DFT results

tetragonal BaMgSi (No. 129), r2SCAN structure | PBEsol + Boltzmann transport with a constant mean free path (remark: the same calculation in r2SCAN missed its lab check; the mean Hall coefficient's sign depends on the scattering that is assumed; so anisotropic that a polycrystal's value can lie far from the mean) | ordinary weak-field Hall coefficient at 295 K (negative if electron-like) (field along a) -37.7 ×10⁻¹⁰ m³/C | ordinary weak-field Hall coefficient at 295 K (negative if electron-like) (field along c) 48.7 ×10⁻¹⁰ m³/C | ordinary weak-field Hall coefficient at 295 K (negative if electron-like) (averaged over directions) -8.93 ×10⁻¹⁰ m³/C
tetragonal LaRu2As2 (No. 139), r2SCAN structure | LAK + Boltzmann transport with a constant mean free path (remark: the same calculation in r2SCAN missed its lab check; so anisotropic that a polycrystal's value can lie far from the mean) | ordinary weak-field Hall coefficient at 295 K (negative if electron-like) (field along a) 1.90 ×10⁻¹⁰ m³/C | ordinary weak-field Hall coefficient at 295 K (negative if electron-like) (field along c) -4.86 ×10⁻¹⁰ m³/C | ordinary weak-field Hall coefficient at 295 K (negative if electron-like) (averaged over directions) -0.352 ×10⁻¹⁰ m³/C